scheelite-type CsTcO4(001) surface, 7.0 Å thick film; r2SCAN; electron affinity: 3.4 eV
tetragonal thorium iron germanide ThFe2Ge2(101) surface (I4/mmm), 7.5 Å thick film; r2SCAN (remark: doubtful: the cells may be in different spin or electronic states, so their differences needn't come from the stated change); average nearest-neighbor distance: 2.342 Å; vertical distance between the film's topmost and bottommost nuclei: 6.784 Å; minimum nearest-neighbour distance: 2.251 Å
tetragonal ordered Hf0.5Zr0.5O2 (I4_1md), hafnium-site tantalum, 1 of 4 replaced; r2SCAN; substitution energy E_sub: 3.5 eV
Al4NPAs2 (Pmm2), neutral As vacancy, 32-atom cell; HSE06; DOS within ~0.4 eV of EF: 0.094 states/eV per atom